DFT results

r2SCAN gives YScNi (space group P-62m) a net magnetization of 0.00 μ_B/atom.
PBEsol gives tetragonal Rh2V2Mg (space group I4/mmm) a net magnetization of 0.00 μ_B/atom.
r2SCAN predicts that tetragonal strontium sulphate (space group I-42m) has a net magnetization of 0.00 μ_B/atom.
r2SCAN predicts that orthorhombic AlCu4Er (space group Cmmm) (remark: 4f moments left out) has a net magnetization of 0.00 μ_B/atom.
r2SCAN predicts that CoNiSi (space group P-62m) has a net magnetization of 0.11 μ_B/atom.
r2SCAN predicts that orthorhombic VNbRb2O6 (space group Pmc21) has a net magnetization of 0.00 μ_B/atom.
PBEsol predicts that DyVO4 (space group P6222) (remark: 4f moments left out) has a net magnetization of 0.00 μ_B/atom.
r2SCAN+rVV10 gives rhombohedral LaLiS2 (space group R-3m) a net magnetization of 0.00 μ_B/atom.